DFT results

r²SCAN predicts that Hf2Zr2CN3 [No. 99] has a cell parameter a of 3.245 Å, a unit-cell parameter c of 9.181 Å, a volumetric mass density of 10.20 g/cc and a mean distance to the closest neighbouring atom of 2.253 Å.
r²SCAN gives CaCo2Si2N [I4/mmm] a cell parameter a of 3.715 Å, a unit-cell parameter c of 11.74 Å, a volumetric mass density of 4.676 g/cc and a mean distance to the closest neighbouring atom of 2.040 Å.
r2SCAN+D3(BJ) gives PdPtSn2S8 [No. 2] a cell parameter a of 5.936 Å, a length of lattice vector b of 7.172 Å, a unit-cell parameter c of 7.173 Å, a volumetric mass density of 5.320 g/cc, a mean distance to the closest neighbouring atom of 2.421 Å and a d_min(S–first shell) of 2.389 Å.
r²SCAN gives MgHN [No. 40] a cell parameter a of 5.521 Å, a length of lattice vector b of 4.562 Å, a unit-cell parameter c of 4.524 Å, a volumetric mass density of 2.292 g/cc and a mean distance to the closest neighbouring atom of 1.396 Å.
r²SCAN gives MgCd3S2Se2 [No. 42] a cell parameter a of 8.412 Å, a length of lattice vector b of 8.431 Å, a unit-cell parameter c of 11.89 Å, a volumetric mass density of 4.596 g/cc and a mean distance to the closest neighbouring atom of 2.524 Å.
PBEsol gives HgZn4S5 [No. 82] a cell parameter a of 8.614 Å, a unit-cell parameter c of 5.463 Å, a volumetric mass density of 5.100 g/cc, a mean distance to the closest neighbouring atom of 2.342 Å and an average nearest-neighbor distance around S (CN = 4) of 2.364 Å.
HSE06 gives MgHgSe2 [No. 31] a cell parameter a of 3.950 Å, a length of lattice vector b of 8.126 Å, a unit-cell parameter c of 6.412 Å, a volumetric mass density of 6.178 g/cc and a mean distance to the closest neighbouring atom of 2.564 Å.
r²SCAN gives half-Heusler TiCoAs (under 16 GPa) a cell parameter a of 5.429 Å, a volumetric mass density of 7.545 g/cc, a mean distance to the closest neighbouring atom of 2.351 Å, a d_min(Co–first shell) of 2.351 Å, a longest Co bond length in the first coordination shell of 2.351 Å and a ΔV/V0 of -7.316 %.